Simulation summary

Task: estimate the r2SCAN+U result for LaCu3Fe4O12 in Im-3.
Answer: shortest Cu–O distance 1.86 Å, shortest Fe–O distance 2.01 Å and shortest La–O distance 2.64 Å

Q: What does r2SCAN with HSE06 band edges give for a Ca vacancy in SrCa3Ge2 in No. 26 (site 2b at 0.5 0.18 0.67, in the growth that favours it most) (remark: further charges may be stable)?
A: The E_f(q = +4, EF = E_VBM) is 2.40 eV, the E_f(q = +2, EF = E_VBM) is 1.96 eV, the E_f(q = +1, EF = E_VBM) is 2.11 eV, the E_f(q = -1, EF = E_VBM) is 2.06 eV and the E_f(q = -2, EF = E_VBM) is 2.10 eV.

Q: What does DFT (r2SCAN) give for the Ni2GeSi(1 0 1) surface in No. 31 (terminated by Si over Ni)?
A: The work function is 4.73 eV.

Q: What does DFT (r2SCAN) give for a defect pair of a Ti dopant on a Hf site and a Hf vacancy in ferroelectric orthorhombic hafnium dioxide (remark: Ti_Hf–v_Hf(+2) can rearrange into a lower defect; the host may rearrange around Ti_Hf–v_Hf(+2); the host may rearrange around Ti_Hf–v_Hf(0); Ti_Hf–v_Hf can rearrange into a lower defect)?
A: The transition level ε(2+/0) measured from the VBM is -0.22 eV.

Q: What does DFT (r2SCAN) give for the AgV3O8(1 0 0) surface in No. 11 (terminated by O over O and VO, from the bulk band edges)?
A: The ionization potential (IP) is 7.10 eV.

Task: estimate the r2SCAN+rVV10 with HSE06 band edges result for Sb on Te's site in Ga4GeSb2Te in I-42m (in the growth that favours it most).
Answer: E_f(q = 0, EF = E_VBM) 0.26 eV and E_f(q = -1, EF = E_VBM) 0.27 eV

Q: What does r2SCAN+U+rVV10 give for Fe(OH)Br in No. 12?
A: The V/N is 14.7 Å³ per atom.

Q: What does r2SCAN+rVV10 with HSE06 band edges give for Ni on Si's site in SiSe2 in I-42d (in the growth that favours it most)?
A: The midgap formation energy is 1.19 eV.

Task: estimate the r2SCAN with HSE06 band edges result for a F dopant on an O site in potassium metatitanate in No. 63 (site 8e at 0.37 0 0).
Answer: photoluminescence linewidth at 300 K for recombination of a valence-band hole with the defect in charge state 0 0.52 eV

Q: What does DFT (r2SCAN) give for the dilute limit of Al doping in α-zirconium (remark: it replaces Zr)?
A: The heat of solution with respect to the pure elemental solute is -0.90 eV, the dissolution enthalpy under solute-saturated conditions is 0.34 eV, the volume change is -9.3 Å³ per solute atom and the maximum binding energy between the solute and a neighbouring vacancy is -0.05 eV.

Task: estimate the hybrid DFT (HSE06) result for Hf on Zr's site next to interstitial F in monoclinic ZrO2 in P21/c (remark: Hf_Zr–F_i can rearrange into a lower defect; F_i can rearrange into a lower defect).
Answer: binding energy of the complex (positive if bound) for Fermi energy at mid-gap 0.00 eV and binding energy of the complex (positive if bound) for Fermi energy at the conduction band edge 0.00 eV

Q: What does r2SCAN+rVV10 give for a chemically disordered alloy of Pt(Te1−xSx)2 (x = 0.76) in No. 164?
A: The ΔEf is -0.40 eV atom⁻¹.

Task: estimate the DFT (r2SCAN) result for a chemically disordered alloy of MoxTa1−xB (x = 0.233) in No. 63.
Answer: E_mix 1.9 meV atom⁻¹, regular-solution interaction parameter 0.021 eV per shared site, ρ 12.97 g/cm^3 and excess volume relative to Vegard's law 0.0 %

Task: estimate the PBE0 result for a defect pair of an Y dopant on a Hf site and an Y dopant on a Zr site in hafnium zirconate in No. 7 (an ordered alloy) (remark: the host may rearrange around Y_Hf–Y_Zr(+1)).
Answer: transition level ε(1+/0) measured from the VBM 0.93 eV

Task: estimate the r2SCAN with HSE06 band edges result for a S vacancy in magnesium scandium sulfide in No. 227 (remark: further charges may be stable).
Answer: transition level ε(2+/0) measured from the VBM 2.29 eV and transition level ε(2+/0) measured down from the CBM 0.34 eV

Task: estimate the DFT (r2SCAN) result for the (11-20) surface of SrInAsO in P63mc (ending in SrInAsO over SrInAsO, from the bulk band edges).
Answer: ionization potential (IP) 4.37 eV

Task: estimate the DFT (r2SCAN) result for the TiAuGa2(1 0 0) surface in No. 123 (terminated by AuGa over TiGa).
Answer: work function 4.48 eV

Task: estimate the DFT (r2SCAN) result for the Cu2MgSiSe2S2(0 0 1) surface in No. 5 (terminated by half a plane of Mg over Se).
Answer: isotropic surface stress f (tensile positive) 1.1 N/m

Task: estimate the DFT (r2SCAN) result for the InAl4S7(1 0 0) surface in No. 31 (terminated by InS over AlS2, from the bulk band edges).
Answer: EA 5.24 eV

Q: What does r2SCAN+rVV10 give for In2SiS3 in No. 2?
A: The E_exf is 21.5 meV/Å², the exfoliation energy per atom is 92 meV atom⁻¹, the ionisation energy of the monolayer is 5.40 eV and the monolayer electron affinity is 2.89 eV.

Task: estimate the r2SCAN+rVV10 result for BaSrRh2Si2 in No. 99.
Answer: E_exf 46.2 meV/Å², exfoliation energy per atom 128 meV atom⁻¹, single-layer electronic density of states at the Fermi energy 0.81 per eV per atom, work function difference ΔΦ between the two faces of the monolayer 0.21 eV and monolayer thickness t (top to bottom atomic plane) 5.50 Å

Q: What does r2SCAN with HSE06 band edges give for an O vacancy in Bi2Si3O9 in No. 176 (site 6h at 0.06 0.81 0.25, in the growth that favours it most) (remark: further charges may be stable)?
A: The E_f(q = +2, EF = E_VBM) is -1.17 eV, the E_f(q = +1, EF = E_VBM) is 1.24 eV, the E_f(q = 0, EF = E_VBM) is 3.43 eV and the E_f(q = -1, EF = E_VBM) is 8.08 eV.

Task: estimate the DFT (r2SCAN) result for hole self-trapping in sulvanite-type copper tantalum sulfide in No. 215 (remark: no self-trapped carrier was found).
Answer: energy gain upon self-trapping 0.00 eV

Q: What does r2SCAN+rVV10 give for the (10-2) surface of K2Mg(CO3)2·4H2O in P21/c (ending in H over K)?
A: The outward shift δz of outer H atoms with respect to mid-slab is -0.26 Å.

Task: estimate the DD-RSH-CAM result for a Mg vacancy in Ca2Mg2GeSi in No. 99.
Answer: transition level ε(0/1-) measured from the VBM 0.01 eV, transition level ε(0/1-) measured down from the CBM 0.38 eV, transition level ε(1-/2-) measured from the VBM 0.04 eV and transition level ε(1-/2-) measured down from the CBM 0.34 eV

Q: What does DFT (r2SCAN) give for the dilute limit of Sn doping in iridium (remark: it replaces Ir)?
A: The heat of solution with respect to the pure elemental solute is 0.57 eV, the dissolution enthalpy under solute-saturated conditions is 1.07 eV, the volume change is 4.8 Å³ per solute atom and the maximum binding energy between the solute and a neighbouring vacancy is 0.30 eV.

Q: What does DFT (r2SCAN) give for interstitial H next to interstitial H in h-BN in P63/mmc?
A: The binding energy of the complex (positive if bound) for (H_i–H_i) (q = 0) formed from H_i (q = -1) + H_i (q = +1) is 2.98 eV and the binding energy of the complex (positive if bound) for (H_i–H_i) (q = -2) formed from H_i (q = -1) + H_i (q = -1) is -0.77 eV.

Task: estimate the r2SCAN with HSE06 band edges result for antisite Bi on the Cd sublattice in Ag3BiCd2O6 in No. 12 (in equilibrium with the phases into which the crystal would decompose) (remark: further charges may be stable; Its formation energy is below zero at every Fermi level, so either the crystal takes up this defect in bulk, or a competing phase that would limit it isn't listed).
Answer: midgap formation energy -0.49 eV

Q: What does DFT (r2SCAN) give for a neutral Ni vacancy in NiCu7 in No. 225 (Ni-rich)?
A: The formation energy before geometry optimization is 1.27 eV and the total magnetic moment change ΔM is 0.0 μB.

Q: What does r2SCAN with HSE06 band edges give for a C dopant on an O site in lithium hexatitanate in No. 12 (site 4i at 0.3 0 0.57, in the growth that favours it most) (remark: further charges may be stable)?
A: The E_f(q = +4, EF = E_VBM) is -8.36 eV, the E_f(q = +3, EF = E_VBM) is -4.64 eV, the E_f(q = +2, EF = E_VBM) is -1.54 eV, the E_f(q = +1, EF = E_VBM) is 1.73 eV, the E_f(q = 0, EF = E_VBM) is 4.77 eV and the E_f(q = -1, EF = E_VBM) is 7.78 eV.

Q: What does DFT (r2SCAN) give for the NbGa3(0 0 1) surface in No. 139 (terminated by 2 Ga over NbGa)?
A: The work function is 4.57 eV.

Task: estimate the r2SCAN with HSE06 band edges result for a Ga vacancy in GaAl2N3 in No. 9.
Answer: transition level ε(2-/3-) measured from the VBM 3.30 eV and transition level ε(2-/3-) measured down from the CBM 1.26 eV